Computed values

Cu2CdSnTe4 [I-42m] / r²SCAN / K_0: 49 GPa
orthorhombic Cs2AgNbTe4 (cesium silver niobium telluride) [Fddd] / r²SCAN+rVV10 / K_0: 16 GPa
tetragonal CuIn4AlSe8 (copper indium aluminum selenide) [P-42m] / r²SCAN+rVV10 / K_0: 38 GPa
tetragonal Ni-Cu-Be compound Ni3CuBe2 [P4/mmm] / r²SCAN+rVV10 / K_0: 203 GPa
MnVO3-II / r²SCAN / K_0: 213 GPa
Sc7Ni2S2 [Imm2] / r²SCAN / K_0: 88 GPa
Ca8Ga8O19 [Cm] / r²SCAN / K_0: 137 GPa
cubic Ti-Nb compound Ti3Nb [Fm-3m] / r²SCAN / K_0: 118 GPa
monoclinic ScB3O6 [C2] / r²SCAN / K_0: 80 GPa
hexagonal Mg-Ir-Bi compound Mg6IrBi2 [P-62m] / r²SCAN / K_0: 49 GPa
cubic Ti-W-Pd compound Ti2WPd [Fm-3m] / r²SCAN / K_0: 191 GPa
W3Si4 [I4/mmm] / r²SCAN / K_0: 248 GPa